Calculated properties

the intermediate in the aqueous oxidation of the Si-Ge bond of SiH2(OH)-Ge(SiH3)3 (a cluster model of SiGe) by peracetic acid (3 further explicit waters, etchant at 1 mol/L, multistep oxidation; at this point: adduct) was studied in B3LYP-D4/C-PCM, where its Si–Ge distance to the leaving group equals 2.442 angstrom. Within B3LYP-D4/C-PCM, the first intermediate in the aqueous cleavage of the Si-Ge bond of SiH2(OH)-Ge(SiH3)3 (a cluster model of SiGe) by HF (3 further explicit waters, etchant at 1 mol/L, associative path; at this point: adduct) is found to have a Si–Ge distance to the leaving group of 2.593 angstrom, a Si–F distance to the incoming group of 1.753 angstrom and an entering group–reaction centre–leaving group bond angle of 178 degrees.